formula  symmetry  system  theory  e²Qq/h (¹⁴N) [MHz]  integrated spin magnetization in the atom's Voronoi volume [electrons]
wurtzite AlN  P6_3mc, #186  (Ge_Al + Li_Al) complex, charge 0, spin 1/2, about Cs symmetry, nucleus: N with 3 Al at 1.89 Å and 1 Li at 2.33 Å, with the most spin  r2SCAN on HSE06 geometries  4.99  0.686
α-GaN  -  (Li_Ga + Zn_Ga) complex, charge -1, spin 1, about Cs symmetry, nucleus: N with 3 Ga at 1.91 to 1.92 Å and 1 Zn at 2.03 Å, 5.32 Å from the atom with the most spin  r2SCAN on HSE06 geometries  -0.33  0.095
β-Si3N4  -  point defect Nb_Si, charge 0, spin 1/2, about Cs symmetry, nucleus: N with 2 Si at 1.71 Å and 1 Nb at 2.02 Å, 2.02 Å from the atom with the most spin  r2SCAN on HSE06 geometries  -1.57  0.058